DFT results

| Crystal | Theory | Nearest-neighbour Ti_ads–N_surf distance [Å] | Minimum Ti(ads)-Ti(surf) bond distance [Å] | Nearest-neighbour I_ads–Ti_surf distance [Å] | Length of the Ti–I bond in the adsorbed state [Å] |
|---|---|---|---|---|---|
| TiI adsorbed on TiN(100) exposing both N and Ti atoms | rev-vdW-DF2 | 1.87 | 2.91 | 3.13 | 2.69 |